At the transition-state theory on ωB97M-V//r²SCAN+rVV10 level, (cyclopentadienyl)tris(dimethylamido)hafnium adsorbed on F-terminated amorphous SiO2 (4.1 F nm⁻²) (A = 1.45 nm², P = 10 Pa) (remark: not checked against measurements; one patch of a glass that a learned potential made; the slab has a lower form) shows a log10 θ_mol,eq (fractional, non-reactive) at 250 °C of -9.7.